DFT results

ωB97M-V/SMD//B3LYP-D4 run on second intermediate in the aqueous oxidation of the Si-Ge bond of Si(OH)3-GeH3 (a cluster model of SiGe) by peracetic acid, 3 further explicit waters, etchant at 1 mol/L, multistep oxidation; at this point: adduct finished: Si-Ge Wiberg bond order (bond to the leaving group) = 0.84, IAO partial charge of the central Si = 1.53 e, IAO charge on the leaving Ge = 0.14 e
ωB97M-V/SMD//B3LYP-D4 run on first intermediate in the aqueous cleavage of the Si-Ge bond of Si(GeH3)2F-GeH3 (a cluster model of SiGe) by F⁻, 3 further explicit waters, etchant at 1 mol/L, associative path; at this point: adduct finished: Si-Ge Wiberg bond order (bond to the leaving group) = 0.95, IAO partial charge of the central Si = 0.74 e, IAO charge on the leaving Ge = 0.20 e
ωB97M-V/SMD//B3LYP-D4 run on first intermediate in Si–Ge bond rupture by aqueous OH⁻ attack on a Si(OH)3–GeH3 cluster representing SiGe, 3 further explicit waters, etchant at 1 mol/L, associative path; at this point: adduct finished: Si-Ge Wiberg bond order (bond to the leaving group) = 0.70, IAO partial charge of the central Si = 1.63 e, IAO charge on the leaving Ge = -0.03 e
ωB97M-V/SMD//B3LYP-D4 run on intermediate in the aqueous oxidation of the Si-Ge bond of Si(SiH3)2(OH)-GeH3 (a cluster model of SiGe) by peracetic acid, 3 further explicit waters, etchant at 1 mol/L, multistep oxidation; at this point: adduct finished: Si-Ge Wiberg bond order (bond to the leaving group) = 0.75, IAO partial charge of the central Si = 0.72 e, IAO charge on the leaving Ge = 0.02 e
ωB97M-V/SMD//B3LYP-D4 run on first activated complex in the rupture of the Si–Ge linkage of Si(GeH3)(OH)2-GeH3 (cluster representing SiGe) by H2O with the participation of NH3 in the aqueous phase, 3 further explicit waters, etchant at 1 mol/L, associative path; at this point: Si-O forms finished: Si-Ge Wiberg bond order (bond to the leaving group) = 0.89, IAO partial charge of the central Si = 1.20 e, IAO charge on the leaving Ge = 0.13 e, Si-O Wiberg bond order (forming bond) = 0.27
ωB97M-V/SMD//B3LYP-D4 run on the first transition state in the aqueous cleavage of the Si-Ge bond of SiH2(GeH3)-GeH3 (a cluster model of SiGe) by water, 3 further explicit waters, in pure water, associative path; at this point: Si-O forms and 2 H transfers finished: Si-Ge Wiberg bond order (bond to the leaving group) = 0.95, IAO partial charge of the central Si = 0.61 e, IAO charge on the leaving Ge = 0.17 e, Si-O Wiberg bond order (forming bond) = 0.41
ωB97M-V/SMD//B3LYP-D4 run on TS1 for Si–Ge bond cleavage in Si(GeH3)(OH)2-GeH3 (SiGe cluster model) by aqueous OH⁻, 3 further explicit waters, etchant at 1 mol/L, associative path; at this point: Si-O forms finished: Si-Ge Wiberg bond order (bond to the leaving group) = 0.88, IAO partial charge of the central Si = 1.19 e, IAO charge on the leaving Ge = 0.14 e, Si-O Wiberg bond order (forming bond) = 0.16
ωB97M-V/SMD//B3LYP-D4 run on second intermediate in the aqueous oxidation of the Si-Ge bond of SiH2(OH)-Ge(GeH3)3 (a cluster model of SiGe) by H2O2, 3 further explicit waters, etchant at 1 mol/L, multistep oxidation; at this point: adduct finished: Si-Ge Wiberg bond order (bond to the leaving group) = 0.94, IAO partial charge of the central Si = 0.86 e, IAO charge on the leaving Ge = -0.17 e
ωB97M-V/SMD//B3LYP-D4 run on aqueous Si(GeH3)2(OH)-GeH3, before any attack on the bond shown by the dash finished: Si-Ge Wiberg bond order (bond to the leaving group) = 0.94, IAO partial charge of the central Si = 0.64 e, IAO charge on the leaving Ge = 0.19 e, HOMO energy = -9.041 eV, E_LUMO (possibly a diffuse state) = 0.870 eV
ωB97M-V/SMD//B3LYP-D4 run on Si(OSiH3)2(GeH3)-GeH3(aq), reactant, before attack at the bond written as a dash finished: Si-Ge Wiberg bond order (bond to the leaving group) = 0.92, IAO partial charge of the central Si = 1.13 e, IAO charge on the leaving Ge = 0.18 e, HOMO energy = -8.925 eV, E_LUMO (possibly a diffuse state) = 0.889 eV